DFT results

| formula | space group | case | method | remark | result |
|---|---|---|---|---|---|
| ZnSc12N13 | I4/m, #87 | - | r²SCAN | - | formation energy -1.95 eV per atom |
| PtPHS | Pc, #7 | - | Meep, on r2SCAN with the gap of HSE06 | - | wire-grid extinction ratio at 248 nm 43.5 dB; wire-grid transmittance at 248 nm 36 % |
| Cs4BiSb3(001) surface | P2_1, #4 | - | r²SCAN | may be polar | surface energy 0.24 J/m² |
| K2SnTeO6 | R3, #146 | temperature: 300 | Boltzmann equation in the hybrid HSE06 | - | mean lattice thermal conductivity at 300 K by the Boltzmann equation in HSE06 5.39 W/(m K); lattice thermal conductivity in HSE06 at 300 K in the worst direction 2.31 W/(m K); ratio of the lattice thermal conductivity in HSE06 at 300 K in the best direction to that in the worst 3; mean width of the phonons, as a share of their frequency, in HSE06 at 300 K 1.8 %; share of the lattice thermal conductivity that is tunnelling between modes at 300 K by the Boltzmann equation in HSE06 3.56 % |
| Zn3Ga4P6 | C222, #21 | - | HSE | - | calculated band gap 0.69 eV |
| SrBi2O6 | P-31m, #162 | - | r2SCAN+rVV10 | - | formation energy -1.55 eV per atom |
| CdSi7P2 | I-4m2, #119 | temperature: 300 | r2SCAN+rVV10 | - | lattice thermal conductivity in its best direction at 300 K by the Boltzmann equation in r2SCAN 29.18 W/(m K); mean lattice thermal conductivity with one isotope of each element at 300 K by the Boltzmann equation in r2SCAN 23.53 W/(m K); share of the heat-carrying phonons' scattering that is by four-phonon collisions at 300 K by the Boltzmann equation in r2SCAN 10.7 %; free path beyond which half of the heat is carried at 300 K by the Boltzmann equation in r2SCAN 65.3 nm; lattice thermal conductivity along a at 300 K by the Boltzmann equation in r2SCAN 29.18 W/(m K); lattice thermal conductivity along b at 300 K by the Boltzmann equation in r2SCAN 29.18 W/(m K) |
| Mg3B5C | P-62m, #189 | - | linear response in r2SCAN | - | electron-phonon coupling λ 0.41 |